DFT results

Q: What does GGA-PBE give for Te substituting for Sb in wurtzite GaSb (P63mc) (25% Te)?
A: The cell parameter a is 4.482 Å, the c-axis lattice parameter is 7.129 Å, the doped-site bond distance d_avg, averaged over the 4 nearest neighbours is 2.750 Å and the relative change in volume per atom is 3.342 %.

Q: What does GGA-PBEsol give for Co_Mn in Cu2Sb-type manganese aluminum germanide (P4/nmm) (12.5% Co doping)?
A: The cell parameter a is 3.858 Å, the c-axis lattice parameter is 5.769 Å, the doped-site bond distance d_avg, averaged over the 12 nearest neighbours is 2.581 Å and the relative change in volume per atom is -0.494 %.